Task: estimate the MACE-MPA-0 (machine-learned potential) result for Pb2HfZrO6 (space group R3m).
Answer: wavenumber of the lowest-lying optical phonon at the Brillouin zone centre (negative if imaginary) -57.50 1/cm

Q: What does MACE-MPA-0 (machine-learned potential) give for Li4Cl3Br (space group C2/m)?
A: The wavenumber of the lowest-lying optical phonon at the Brillouin zone centre (negative if imaginary) is 83.34 1/cm.

Task: estimate the CHGNet 0.3.0 (machine-learned potential) result for SiC (space group P63/mmc) (-2% uniaxial strain along [11-20]).
Answer: wavenumber of the lowest-lying optical phonon at the Brillouin zone centre (negative if imaginary) 306.3 1/cm

Q: What does PET-MAD-S 1.6 (machine-learned potential) give for rock-salt TaC (space group Fm-3m) (-1.5% uniaxial strain along [001])?
A: The wavenumber of the lowest-lying optical phonon at the Brillouin zone centre (negative if imaginary) is 507.4 1/cm.

Q: What does RPBE give for ordered InSb0.25As0.75 (space group P-43m, #215) (+3% biaxial strain in the (001) plane)?
A: The wavenumber of the lowest-lying optical phonon at the Brillouin zone centre (negative if imaginary) is 47.78 1/cm.

Q: What does PBEsol give for FeMn (space group P4/mmm, #123) (-4.5% biaxial strain in the (100) plane) (remark: doubtful)?
A: The wavenumber of the lowest-lying optical phonon at the Brillouin zone centre (negative if imaginary) is 172.3 1/cm.

Q: What does PET-MAD-S 1.6 (machine-learned potential) give for ordered NbW0.75Mo0.25 (space group Pm, #6)?
A: The wavenumber of the lowest-lying optical phonon at the Brillouin zone centre (negative if imaginary) is 82.76 1/cm.

Q: What does PET-MAD-S 1.6 (machine-learned potential) give for AlIn2P2As (space group P3m1, #156)?
A: The wavenumber of the lowest-lying optical phonon at the Brillouin zone centre (negative if imaginary) is 47.60 1/cm.

Q: What does PET-OMat-S (machine-learned potential) give for a sheet of molybdenum ditelluride (+3.6% biaxial strain in its plane)?
A: The wavenumber of the lowest-lying optical phonon at the Brillouin zone centre (negative if imaginary) is 110.9 1/cm.

Task: estimate the PET-OMAD-S (machine-learned potential) result for MnP-type nickel monosilicide (at 5 GPa).
Answer: wavenumber of the lowest-lying optical phonon at the Brillouin zone centre (negative if imaginary) 160.7 1/cm

Q: What does MACE-MPA-0 (machine-learned potential) give for Sb3Te4 (space group P63/m)?
A: The wavenumber of the lowest-lying optical phonon at the Brillouin zone centre (negative if imaginary) is -32.41 1/cm.

Q: What does PBEsol give for BiSc3O6 (space group R3, #146)?
A: The wavenumber of the lowest-lying optical phonon at the Brillouin zone centre (negative if imaginary) is 127.3 1/cm and the average high-frequency dielectric constant is 5.618.

Q: What does PET-MAD-S 1.6 (machine-learned potential) give for Cd3SeTe2 (space group P3m1, #156) (-3.6% uniaxial strain along [0001])?
A: The wavenumber of the lowest-lying optical phonon at the Brillouin zone centre (negative if imaginary) is 24.17 1/cm.

Experiment gives LiTaO3 (R3c) an electronic permittivity of 4.53 (single crystal, along c, 300 K, infrared reflectivity fit).
Task: estimate the PBEsol result for lithium tantalate (space group Cmcm, #63).
Answer: wavenumber of the lowest-lying optical phonon at the Brillouin zone centre (negative if imaginary) 66.22 1/cm and average high-frequency dielectric constant 3.262

In the lab, unstrained TiO2 (rutile, P42/mnm) shows an electronic permittivity of 7.37 (weighted mean over directions) and a refractive index of 2.616 (at 589 nm, lower of two principal indices).
Task: estimate the PBEsol result for rutile TiO2 (space group P42/mnm) (+1% uniaxial strain along [001]).
Answer: wavenumber of the lowest-lying optical phonon at the Brillouin zone centre (negative if imaginary) 30.80 1/cm, average high-frequency dielectric constant 8.028 and n_avg (long-wavelength limit, mean over directions) 2.833

Q: What does PET-OMat-S (machine-learned potential) give for W6CdSnSe6 (space group P-6)?
A: The wavenumber of the lowest-lying optical phonon at the Brillouin zone centre (negative if imaginary) is 26.77 1/cm.

Task: estimate the r2SCAN+rVV10 result for a sheet of AlN (+1.6% biaxial strain in its plane).
Answer: wavenumber of the lowest-lying optical phonon at the Brillouin zone centre (negative if imaginary) 450.4 1/cm

Q: What does rev-vdW-DF2 give for orthorhombic silicon diselenide (+3% biaxial strain in the (100) plane, other dimensions held)?
A: The wavenumber of the lowest-lying optical phonon at the Brillouin zone centre (negative if imaginary) is 48.69 1/cm.

Task: estimate the PET-OMAD-S (machine-learned potential) result for WMoO6 (space group P21).
Answer: wavenumber of the lowest-lying optical phonon at the Brillouin zone centre (negative if imaginary) 62.36 1/cm

Task: estimate the PBEsol result for Sr2TiSnO6 (space group P4/mmm).
Answer: wavenumber of the lowest-lying optical phonon at the Brillouin zone centre (negative if imaginary) -190.6 1/cm

Task: estimate the GFN1-xTB (tight binding) result for 3R-MoS2 (space group R3m) (at 1.5 GPa) (remark: doubtful: it relaxed to a cell whose proportions differ from the given one's by over 8%).
Answer: wavenumber of the lowest-lying optical phonon at the Brillouin zone centre (negative if imaginary) 243.5 1/cm

Q: What does SevenNet-l3i5 (machine-learned potential) give for SnAl2BaO6 (space group P4/mmm, #123)?
A: The wavenumber of the lowest-lying optical phonon at the Brillouin zone centre (negative if imaginary) is -216.1 1/cm.

Q: What does LDA give for ordered Mg0.5Zn0.5O (space group P3m1, #156) (+2% biaxial strain in the (11-20) plane)?
A: The wavenumber of the lowest-lying optical phonon at the Brillouin zone centre (negative if imaginary) is 119.6 1/cm.

Task: estimate the PET-OMat-S (machine-learned potential) result for ZrNaS2 (space group R3m, #160).
Answer: wavenumber of the lowest-lying optical phonon at the Brillouin zone centre (negative if imaginary) 124.3 1/cm

Task: estimate the rev-vdW-DF2 result for MoSeTe (space group P-6m2).
Answer: wavenumber of the lowest-lying optical phonon at the Brillouin zone centre (negative if imaginary) 26.54 1/cm

Q: What does PBE give for magnesium tin nitride (space group P3m1, #156) (on the lattice of MgGeN2)?
A: The wavenumber of the lowest-lying optical phonon at the Brillouin zone centre (negative if imaginary) is 92.48 1/cm.

Q: What does RPBE give for TiSi (space group Cmmm)?
A: The wavenumber of the lowest-lying optical phonon at the Brillouin zone centre (negative if imaginary) is 125.3 1/cm.

Q: What does SevenNet-l3i5 (machine-learned potential) give for GaNi3Mg2 (space group R-3m, #166)?
A: The wavenumber of the lowest-lying optical phonon at the Brillouin zone centre (negative if imaginary) is 105.8 1/cm.

Task: estimate the r2SCAN result for 4H-zinc sulfide (started as P63mc).
Answer: wavenumber of the lowest-lying optical phonon at the Brillouin zone centre (negative if imaginary) 57.03 1/cm

Task: estimate the PET-OMat-S (machine-learned potential) result for RbGeBrI2 (space group Cm) (+3.6% uniaxial strain along [001], other dimensions held).
Answer: wavenumber of the lowest-lying optical phonon at the Brillouin zone centre (negative if imaginary) 10.48 1/cm

Q: What does MACE-MPA-0+D3(BJ) (machine-learned potential) give for Zr2LaNaO6 (space group I-42m, #121)?
A: The wavenumber of the lowest-lying optical phonon at the Brillouin zone centre (negative if imaginary) is -133.5 1/cm.

Task: estimate the rigid-ion Morse (force field) result for SnTiSrBaO6 (space group Pmmm, #47).
Answer: wavenumber of the lowest-lying optical phonon at the Brillouin zone centre (negative if imaginary) 102.3 1/cm